Simulation summary

Within PET-OMat-S (machine-learned potential), orthorhombic AlZr3 (space group Pmm2, No. 25) is found to have a formation energy per atom of -0.2 eV atom⁻¹.
Within r²SCAN, triclinic As5Nb2P3Ta2 (space group P1, No. 1) is found to have a formation energy per atom of -0.6 eV atom⁻¹.
rhombohedral Cl6Li2RbY (space group R-3, No. 148) was studied in PET-OMAD-S (machine-learned potential), where its formation energy per atom equals -2.1 eV atom⁻¹.
Within HSE, orthorhombic CoFeNi4Ta2 (space group Cmmm, No. 65) (remark: doubtful: the cell isn't fully relaxed) is found to have a formation energy per atom of -0.2 eV atom⁻¹.
ScZr4TaSi4 (space group P4/m) was studied in WC (remark: doubtful: it includes the strain energy of another functional's geometry), where its formation energy per atom equals -0.9 eV atom⁻¹.
tetragonal CoGa2Nb (space group P4/mmm, No. 123) was studied in PET-OMat-S (machine-learned potential), where its formation energy per atom equals -0.3 eV atom⁻¹.
Within MACE-MPA-0 (machine-learned potential), tetragonal CoCu2Ni (space group P4/mmm, No. 123) is found to have a formation energy per atom of 0.1 eV atom⁻¹.
Within r²SCAN, ZrSnSe3Te (space group P3m1) (remark: doubtful: it includes the strain energy of another functional's geometry) is found to have a formation energy per atom of -0.9 eV atom⁻¹.
rhombohedral AsCsSTe (space group R3m, No. 160) was studied in GGA-PBEsol, where its formation energy per atom equals -0.5 eV atom⁻¹.
tetragonal K2SnSrTe4 (space group I-42m, No. 121) was studied in HSE, where its formation energy per atom equals -1.1 eV atom⁻¹.
tetragonal PtRuW (space group P4/nmm, No. 129) was studied in HSE, where its formation energy per atom equals -0.1 eV atom⁻¹.
Within HSE, monoclinic BrCa4IP2 (space group P2/m, No. 10) is found to have a formation energy per atom of -1.6 eV atom⁻¹.
Within RPA@r²SCAN, MoVB4 (space group P6/mmm) is found to have a formation energy per atom of -0.5 eV atom⁻¹.
Within MS1, tetragonal AlNaSe4Sn (space group I-4, No. 82) is found to have a formation energy per atom of -0.8 eV atom⁻¹.
orthorhombic I4Li2Mg (space group Cmmm, No. 65) was studied in PET-OMAD-S+D3(BJ) (machine-learned potential), where its formation energy per atom equals -1.5 eV atom⁻¹.
tetragonal C3W4 (space group I4/mmm, No. 139) was studied in r²SCAN+D3(BJ), where its formation energy per atom equals 0.1 eV atom⁻¹.
Within mBEEF, MgCu2SiSTe3 (space group Cm) (remark: doubtful: it includes the strain energy of another functional's geometry) is found to have a formation energy per atom of -0.4 eV atom⁻¹.
tetragonal MgO2Sr (space group I41/amd, No. 141) was studied in PBEsol+D3(BJ), where its formation energy per atom equals -2.8 eV atom⁻¹.
delta-YH2 (space group Fm-3m) was studied in r²SCAN+SOC, where its formation energy per atom equals -0.8 eV atom⁻¹. In experiments on YH2 (Fm-3m), the formation enthalpy is -225 kJ/mol, or -0.777 eV/atom.
cubic AgCo4Ti (space group F-43m, No. 216) was studied in rev-vdW-DF2 (remark: doubtful: it includes the strain energy of another functional's geometry), where its formation energy per atom equals -0.1 eV atom⁻¹.
Within GGA-PBEsol, monoclinic GeS2Sr (space group Pm, No. 6) is found to have a formation energy per atom of -1.3 eV atom⁻¹.
Within r²SCAN+rVV10, orthorhombic Ca2GaNiPt (space group Imm2, No. 44) is found to have a formation energy per atom of -0.7 eV atom⁻¹.
Within GGA-PBEsol, cubic AuCuRhZn (space group F-43m, No. 216) is found to have a formation energy per atom of -0.2 eV atom⁻¹.
orthorhombic C3Ta2Zr (space group Immm, No. 71) was studied in SG4, where its formation energy per atom equals -0.8 eV atom⁻¹.
arsenopyrite-type RhP2 (space group P21/c) was studied in PET-MAD-S 1.6 (machine-learned potential) (remark: doubtful: it relaxed to a cell whose proportions differ from the given one's by over 8%), where its formation energy per atom equals -0.5 eV atom⁻¹.
Within mBEEF, Mg2HgZnTe2Se2 (space group Pmm2) is found to have a formation energy per atom of -0.8 eV atom⁻¹.
Within RPA@r²SCAN, tetragonal AlCd2LiO4 (space group I-42m, No. 121) is found to have a formation energy per atom of -2.0 eV atom⁻¹.
Within r²SCAN, rhombohedral Au3H3La3P2Sb (space group R3, No. 146) is found to have a formation energy per atom of -0.9 eV atom⁻¹.
Within GGA-PBEsol, TiPd2Zn (space group P4/mmm) is found to have a formation energy per atom of -0.6 eV atom⁻¹.
CaMg2NBi (space group P4/mmm) was studied in r²SCAN+D3(BJ), where its formation energy per atom equals -0.8 eV atom⁻¹.
Within HSE, orthorhombic AsCo4Eu2P3 (space group Amm2, No. 38) is found to have a formation energy per atom of -0.7 eV atom⁻¹.
Within mBEEF, tetragonal Al2TiW2 (space group P4/mbm, No. 127) is found to have a formation energy per atom of 0.0 eV atom⁻¹.